HSE06 ΔSCF on r²SCAN+rVV10 geometries run on dried non-crystalline SiO2 with strained, surface-exposed Si and free OH at an areal density of 1.4 nm⁻², C atom (bonded to 3 C and Hf; one of 2 alike) of intact adsorbed Hf(MeCp)2Me(OMe), adsorbate coverage of 0.69 per nm² (remark: its lab check passed, but had no case like this; one small patch, and a learned potential made the glass; the surface is metastable, as it has a lower form) finished: C 1s core ionization energy (relative to the vacuum level of the surface with no adsorbate, calibrated using one experimental peak) = 289.82 eV